{"compound": "low-density a-InGaZnO4 (ρ = 5.24 g/cm³)", "system": "O atom (neighbours Ga at 1.78 Å (which has 4 O), Zn at 1.97 Å (4 O), Zn at 1.97 Å (3 O); 2.96 Å from the defect) at an O vacancy holding two H (charge 0; as two H on metals; the missing O was bonded to 2 Ga and 1 Zn; nearest metals Zn at 1.7 Å, Ga at 2.0 Å, Ga at 2.7 Å, Zn at 2.8 Å and Zn at 3.5 Å)", "method": "LAK on r2SCAN geometries", "remark": "such values missed their lab check; a learned potential made the glass; includes a lasting rearrangement of the glass; the sign means little, as η is near 1", "quadrupole coupling C_Q of ¹⁷O [MHz]": 4.33, "field-gradient asymmetry η": 0.93}